* tetragonal Hf2Co2Ag in P4/mbm, tetragonal: r²SCAN formation enthalpy -0.15 eV per atom
* CaZnGe in P63/mmc: r2SCAN+SOC atomic volume 21.6 Å³ per atom
* cubic UNi4Zn in F-43m, cubic: LDA+SOC near-Fermi-level density of states (DOS, window half-width ≈ 0.2 eV) 1.206 states/eV per atom
* triclinic Li2BeSiTe4 in P1, triclinic: HSE calculated bandgap 1.19 eV
* triclinic C14H16N2O6 in P-1, triclinic, 2 GPa: HSE06+D3(BJ) calculated bandgap 2.47 eV
* monoclinic Ta2Nb5 in C2/m, monoclinic: SevenNet-0 (machine-learned potential) atomic volume 18.3 Å³ per atom
* trigonal rhenium hexachloride (ReCl6) in P-31m, trigonal, biaxial ε_∥ = -1%, (0001) plane: PBEsol+SOC near-Fermi-level density of states (DOS, window half-width ≈ 0.2 eV) 0.667 states/eV per atom, highest spin moment of any atom 0.479 Bohr magnetons, largest magnitude of the atomic orbital moment μ_L 0.140 Bohr magnetons
* orthorhombic YB in Cmcm, orthorhombic: GGA-PBEsol near-Fermi-level density of states (DOS, window half-width ≈ 0.2 eV) 0.663 states/eV per atom, Fermi velocity averaged over the Fermi surface 4.011 10⁵ m/s, polycrystalline shear modulus in the Voigt-Reuss-Hill approximation 49.51 GPa, isotropic Young's modulus in the Voigt–Reuss–Hill (VRH) scheme 120.5 GPa, isotropic Poisson ratio (VRH) 0.217, isotropic aggregate V_P 5.420 km/s
* triclinic C17H22O5S in P1, triclinic: RS-DDH calculated direct band gap 6.136 eV
* trigonal Fe2Pd7 in P-31m, trigonal: EAM (force field) compression modulus 194 GPa
* orthorhombic Pb2CSn in Ama2, orthorhombic, biaxial ε_∥ = +1%, (001) plane: PET-OMAD-S (machine-learned potential) atomic volume 26.0 Å³ per atom
* monoclinic ordered SrNi2Mg1.5Zn1.5 in P2/m, monoclinic: AM05 near-Fermi-level density of states (DOS, window half-width ≈ 0.4 eV) 0.532 states/eV per atom, relative energy E_rel (reference: Cmmm ordering) -21.25 meV/atom